First-principles data

removal of one hydrogen atom from an isolated ReO3H molecule to leave ReO3 by B2GP-PLYP-D3(BJ)//ωB97X-D3(BJ) (remark: not checked against measurements) → bond dissociation energy at 0 K 3.48 eV
monoclinic HfO2 [P21/c], La on Hf's site next to a vacancy of O, on the O site with 3 Hf neighbours at a mean 2.08 Å, net spin 0 μB at charge +1 and 1 μB at charge 0 by HISS (remark: this method missed its lab check) → (+1/0) thermodynamic transition level above the valence band edge 4.57 eV, (+1/0) thermodynamic transition level below the conduction band edge 2.01 eV
hydrogen-free a-SiOC containing 9 at.% carbon (Si42C10O64 cell), one HCl molecule, diffusion bottleneck of a single cell, in an Si7O7 ring, centered 2.33 Å from the closest atom of the guest-free glass, closest contact d(H–O) = 2.19 Å by r2SCAN+rVV10 (remark: the glass is a bond-switching model; for the intact gas, which may also react with the glass) → hopping distance for the barrier crossing 7.5 Å, maximum net host-atom displacement Δr_max for the jump 0.2 Å, activation energy for that single hop out of the shallower well (coarser computational settings) 1.11 eV, E_TS − E(deeper site) for that single hop at coarser settings 1.53 eV
CH3Cl bound to the (001) face of β-Mo2N terminated by both molybdenum and nitrogen by r2SCAN+rVV10//rev-vdW-DF2 (remark: the same calculation in rev-vdW-DF2 missed its lab check on binding energies) → harmonic free energy of adsorption at 10 Pa and 200 °C 0.25 eV, harmonic free energy of adsorption at 10 Pa and 300 °C 0.46 eV, harmonic free energy of adsorption at 10 Pa and 400 °C 0.68 eV
amorphous SiO2 with 4.1 OH per nm², reaction [C2H3O2]* + Mo(PhEt)2 → [C2H3O2]Mo(PhEt)* + PhEt (Mo(PhEt)2 = bis(ethylbenzene)molybdenum) at a full inhibitor layer of acetic acid (bound by AcOH + OH* → C2H3O2* + H2O; 3.4 per nm²), 1.45 nm² cell, gas at 10 Pa by transition-state theory on HSE06-D3(BJ)//r2SCAN+rVV10 (remark: not checked against measurements; from a constrained structure, not a true saddle; one patch of a glass that a learned potential made; the separated products may be too high; the slab has a lower form; with estimated vibrations) → log10 of the net rate per site in s⁻¹ at 150 °C, ignoring competing reactions -21.5, log10 of the net rate per site in s⁻¹ at 250 °C, ignoring competing reactions -17.7, log10 of the net rate per site in s⁻¹ at 350 °C, ignoring competing reactions -15.2
organosilicate glass (SiCOH) with CH3/Si = 2/3 (Si27C18O45H54 model), one He atom, passing through the bottleneck of one cell (ring of 13 Si and 13 O), centred 1.48 Å from the nearest atom of the undeformed glass, tightest contact He to H at 2.21 Å by r2SCAN on r2SCAN+rVV10 geometries (remark: not checked against measurements; the glass is a bond-switching model) → permeation energy barrier ΔE_perm (top of the easiest pathway through the glass, with the free gas as zero) 0.20 eV, diffusion barrier (highest point on the lowest-barrier path through the glass, relative to the lowest-energy site) 0.22 eV
polar orthorhombic Hf0.5Zr0.5O2 (space group 29) with cation-site La at 12.5% and compensating O vacancies on 3.12% of the O sublattice, single-domain (001) epitaxial film at 0% in-plane biaxial strain, single Hf14Zr14La4O62 SQS, 1 ∥ long axis, 3 ∥ polarization defined relative to the fluorite phase by LDA (remark: not checked against measurements; the polar phase is strongly distorted) → elastic constant C44 68 GPa, elastic constant C55 61 GPa, elastic constant C66 79 GPa
h-BN [P6_3/mmc, hexagonal], vacancy–H defect pair (V_N–H_i), at the measured lattice, charge -1, spin 1/2, about Cs symmetry, nucleus: H with 1 B at 1.17 Å, part of the defect, 2.28 Å from the atom with the most spin by r2SCAN on HSE06 geometries → isotropic component of the ¹H hyperfine tensor 3.34 MHz, T(¹H) (A∥ = A_iso + 2T) 3.84 MHz, spin density integrated over the atom's Voronoi cell 0.037 electrons
theta-Al2O3, vacancy–vacancy defect pair (V_Al–V_O), charge 0, spin 1/2, on the Al site with 4 O at a mean 1.77 Å and the O site with 3 Al at a mean 1.83 Å, about Cs symmetry, nucleus: Al with 4 O at 1.73 to 1.80 Å, 3.21 Å from the atom with the most spin by PBEsol on HSE06 geometries → spin density integrated over the atom's Voronoi cell -0.001 electrons
copper cluster containing 3 atoms, supported on rhodium(111), adsorption only, no surface reaction by RPBE (remark: the same calculation in r2SCAN+rVV10 missed its lab check) → energy of the heaped or upright form less the flat-lying form 1.08 eV
magnesium- and titanium-codoped wurtzite GaN, with 25% and 25% of cation sites occupied, respectively, cell and ions relaxed to zero stress, one Ga24Mg12Ti12N48 SQS cell, single ferroelectric domain by HSE06 (remark: not checked against measurements) → piezoelectric coefficient e33 1.28 C/m2, piezoelectric coefficient e31 -0.39 C/m2, piezoelectric coefficient e15 -0.18 C/m2, e31,f -0.97 C/m2
BBB(a) → B2(a) + B(a) on the Si-terminated (112) face of the tetragonal polymorph of MoSi2 by harmonic transition-state theory on optB88-vdW//rev-vdW-DF2 (remark: the same calculation in rev-vdW-DF2 missed its lab check on barriers; the saddle has no imaginary mode on a rigid slab; the surface itself rearranges; the barrier may be too low, as DFT didn't follow the whole path) → decadic logarithm of the forward rate coefficient in s⁻¹ at 200 °C 2.1, decadic logarithm of the forward rate coefficient in s⁻¹ at 300 °C 4.0, decadic logarithm of the forward rate coefficient in s⁻¹ at 400 °C 5.3
gas-phase dipolar dissociation e⁻ + SrH → Sr⁺ + H⁻ + e⁻ by r2SCAN-D4//ωB97X-D3(BJ) (remark: not checked against measurements) → 0 K thermochemical limit for the reaction 6.76 eV
4H-SiC [P6_3mc, hexagonal], O–O defect pair (O_C–O_i), 4H polytype, charge +1, spin 1/2, on the hexagonal site of C, about Cs symmetry, nucleus: Si with 4 C at 1.88 to 1.90 Å, 3.05 Å from the atom with the most spin, mean of 2 alike by DD-PBE0 on HSE06 geometries (remark: this charge is never the stable one; the isotropic part lacks core polarization) → A_iso(²⁹Si) -20.6 MHz, anisotropic ²⁹Si hyperfine constant b (A∥ = a + 2b) -0.79 MHz
polar orthorhombic (Pca21) HfO2 with Ce on 6.25% of the cation sites, (001) film at -1% biaxial strain, one quasi-random Hf30Ce2O64 cell, single domain, axis 1 the long one and 3 along the polarization as counted from fluorite by LDA (remark: not checked against measurements) → piezoelectric coefficient e33 -1.30 C/m2, piezoelectric coefficient e31 -0.93 C/m2, piezoelectric coefficient e32 -1.36 C/m2, piezoelectric coefficient e15 -0.02 C/m2, piezoelectric coefficient e24 0.79 C/m2
gas-phase reaction ZnMe(OMe) → ZnMe + OMe by a collision-limit estimate on ωB97M(2)//PBE0-D3(BJ) (remark: not checked against measurements) → common logarithm of an upper bound on the high-pressure-limit rate constant in s⁻¹ at 200 °C -23.1, common logarithm of an upper bound on the high-pressure-limit rate constant in s⁻¹ at 300 °C -16.0, common logarithm of an upper bound on the high-pressure-limit rate constant in s⁻¹ at 400 °C -11.0